First-principles data

According to one-shot HSE06 on r2SCAN+rVV10 orbitals and geometries, a T-phase (P42/nmc) Hf<sub>0.5</sub>Zr<sub>0.5</sub>O<sub>2</sub> (101) film with 6 layers of metal ions and vacuum on both sides ((hkl) relative to a 3.6 Å × 3.6 Å × 5.2 Å cell, planes alternately Hf and Zr, adsorbate-free, 2 Sm on Hf sites with 1 V_O per 45 Å² cell, dopants in the first cation layer) (remark: not checked against measurements; the doped film is only metastable) has a solution energy of Sm taking up bixbyite Sm<sub>2</sub>O<sub>3</sub> and giving off monoclinic HfO<sub>2</sub> of -1.043 eV per Sm.
At the r2SCAN meta-GGA level, a Ga atom (bonded to 4 O; 2.56 Å from the defect) at an O vacancy holding one H (charge +1; as H on metal; the missing O was bonded to 1 In and 2 Ga; nearest metals Ga at 1.7 Å, In at 2.0 Å, Ga at 2.6 Å, Ga at 3.3 Å and In at 3.4 Å) in amorphous oxide of In and Ga in the atomic ratio 1:2 (remark: not checked against measurements; a learned potential made the glass; without the cell's charged background, about 0.2 eV higher per unit of positive charge; with the core hole its sign may differ) shows a Ga 1s binding energy shift without final-state effects, relative to the Ga average in the defect-free film of 0.88 eV and a Ga 1s binding energy shift in the initial-state approximation, relative to the same atom without the defect of 0.58 eV.
At the HSE06 hybrid DFT level, O_i near the a-HfO<sub>2</sub>/a-InGaZn<sub>4</sub>O<sub>7</sub> interface (0.5 Å inside a-InGaZn<sub>4</sub>O<sub>7</sub> from interface 1, coordinated by 2 O (q = +2) or by 2 Hf and 1 Zn (q = -2)) (remark: one site in one model; a metastable level; the glass itself may hold the carrier; the defect moves or rebonds away from this site; its depth differs with its charge; this method missed its lab check; includes rebonding) shows a vertical defect level above the valence band edge of amorphous InGaZn<sub>4</sub>O<sub>7</sub>, charge state +1 to 0 of 2.68 eV, a lattice relaxation energy following the vertical +1 → 0 transition of 2.28 eV and a total mass-weighted displacement, +1/0 of 18.8 amu^½ Å.
At the DD-r2SCAN level, a defect pair of an Y-for-Zr substitution and a vacant O site (Y<sub>Zr</sub>–Va<sub>O</sub>) in ordered Hf<sub>0.5</sub>Zr<sub>0.5</sub>O<sub>2</sub> in Pc, no. 7 (at an O site coordinated by 1 Hf and 2 Zr (mean distance 2.11 Å), magnetic moment 0 μB in charge state +1 and 1 μB in charge state 0) (remark: the host also self-traps holes; such values missed their lab check) shows a spectral width of the emission at T = 0 K (h⁺ capture, initial q = 0) of 0.52 eV.